bare Si0.5Ge0.5(100), with buckled dimers (p(2×2)), C atom (bonded to 3 H and N; one of 2 alike) of intact adsorbed HNMe2, coverage 0.82 per nm² by r2SCAN+rVV10 (remark: one random arrangement of the alloy) -> internuclear distance of the carbon-hydrogen bond 1.09 Å, internuclear distance of the carbon-nitrogen bond 1.48 Å, vertical position with respect to the top non-H surface atom prior to adsorption 1.1 Å
monoclinic gallium oxide, sodium dopant on a gallium site, Ga sublattice position coordinated by 6 O atoms, mean separation 2.00 Å, total spin magnetization 0 μB (charge state 0), 1 μB (charge state -1) by DFT-r2SCAN (remark: the spin is unsure; one vibration describes it poorly; from an extrapolated curve; such values missed their lab check) -> S (q = 0, from the q = -1 geometry) 6.5, S (q = -1, from the q = 0 geometry) 100
clean Mo(110), Cl atom (bonded to 3 Mo of the surface) of reacted SiH3Cl (split into SiH2 (on Mo), H (on Mo) and Cl (on Mo)), coverage = 0.89/nm2 by r2SCAN+rVV10 (remark: other products may be lower) -> d_min(Cl_ads–Mo_surf) 2.50 Å, longest adsorbate–surface Cl–Mo bond 2.58 Å, vertical position with respect to the top non-H surface atom prior to adsorption 1.9 Å
hydroxylated m-HfO2(-111) surface (OH coverage: 2.3 nm⁻² terminal, 2.3 nm⁻² bridging), band of the bend of OH bonded to two Hf (mixed with the Hf-O stretch of OH bonded to two Hf; the lower in wavenumber of 2 such; one mode per cell) at the reacting site before the step O-HfCl3* + H2O → O-HfCl2(OH)* + HCl (earlier: HfCl4 binds at O-H and loses Cl as HCl), lateral cell size 1.3 nm² by r2SCAN+rVV10 (remark: such values missed their lab check in r2SCAN+rVV10) -> harmonic frequency 490 1/cm, ω_harm (D in place of H) 384 1/cm
initially bare α-Al2O3(0001), after adsorbing 7.3 HBr per nm², reaction HBr(g) → HBr(surface, split or whole), 1.37 nm² cell by HSE06//r2SCAN+rVV10 (remark: not checked against measurements; a rebuilt layer, which a real surface needn't reach) -> coverage-averaged reaction energy, 5.1 nm⁻² → this coverage -0.17 eV
F-passivated 2×1 Si(100) surface with each dimer atom capped by a single F, one impact of a neutral 5 eV Cl atom, incident along the surface normal, aim point 0.1 Å from the topmost Si, trajectory 0.59 Å from F (1.5 Å above the top) and 0.10 Å from a top Si, T = 0 K, depth measured down from the topmost host atom (negative above) by r2SCAN molecular dynamics (remark: one trajectory, not a mean) -> substrate kinetic energy Ek at 1.3 fs 0.00 eV, substrate kinetic energy Ek at 13.2 fs 0.00 eV, substrate kinetic energy Ek at 25.4 fs 0.04 eV, substrate kinetic energy Ek at 35.5 fs 0.87 eV, substrate kinetic energy Ek at 42.6 fs 2.47 eV, substrate kinetic energy Ek at 67.6 fs 3.25 eV
near-surface diffusion of B deeper into Co/Si-terminated CoSi(100), 1.3 B/nm², most stable site at depth ≤ 2.15 Å → most stable site at 2.15–4.3 Å depth by RPBE on rescaled rev-vdW-DF2 geometries (remark: not checked against measurements; a host atom moved far off its site; metastable, as a structure with a displaced host atom lies lower; the saddle leads to a state with a displaced host atom; not the effective barrier, as the route passes a lower minimum that would trap the atom) -> ETS − EIS without zero-point energy 0.84 eV
V solute atom at the [001] symmetric tilt Σ5 (210) grain boundary in face-centred cubic Cu, 1 solute atom per 0.86 nm² by RPBE (remark: the same calculation in r2SCAN missed its lab check) -> E_seg,min (from a bulk Cu substitutional site, negative if bound) -0.17 eV
aluminum nitride (AlN) in P6_3mc, #186, (10-10) cleavage through a layer of interstitial Ni, hexagonal wurtzite, nickel sheet concentration 1.62 atoms per nm² or 1 for every 4 primitive 2D cells, uncharged cell, split between atomic planes spaced 1.79 Å, each surface exposing both Al and N by DFT-r2SCAN (remark: not checked against measurements; may depend on the slab's thickness) -> relaxed ΔW_sep per Ni atom (bulk-to-surface E_seg, negative if embrittling) -3.20 eV, relative change in relaxed work of separation with respect to the pure crystal -17.1 %, Griffith work of fracture after relaxation (both fracture surfaces together) 4.01 J m-2
amorphous In2O3, O atom (bonded to 4 In; 2.71 Å from the defect) at interstitial H (charge -1; as a hydroxyl; nearest metals In at 2.3 Å, In at 2.6 Å, In at 2.7 Å, In at 2.9 Å and In at 3.0 Å) by HSE06 on r2SCAN geometries (remark: such values missed their lab check; a learned potential made the glass; metals trap two of the electrons, and in HSE06 such forms are almost never as stable as charge +1; includes a lasting rearrangement of the glass) -> oxygen-17 quadrupolar coupling C_Q -2.53 MHz
β-Si3N4(0001) covered with NH2 (6.0 nm⁻²) and NH (6.0 nm⁻²), band of the Si-Cl stretch of Cl bonded to Si (one mode per cell) at the reacting site after the step N-H* + SiMe3Cl → N-SiMe2Cl* + CH4, lateral cell size 1.5 nm² by DFT-PBEsol (remark: the product may have lower forms) -> average length of the stretching bonds 2.113 Å
amorphous SiO2 with 1.4 free OH per nm², reaction Si* + 4 CH3OH(g) → Si vacancy holding 4 H + Si(OCH3)4(g) at a top Si atom (originally bonded to 4 O), 1.45 nm² cell by r2SCAN+rVV10 (remark: this method missed its lab check on which materials etch; a state may be metastable; another Si also takes a fifth neighbour, which the equation doesn't show; one patch of a glass that a learned potential made; the site is in a strained three-membered ring; the surface is metastable, as it has a lower form) -> energy of the overall reaction per atom removed -2.61 eV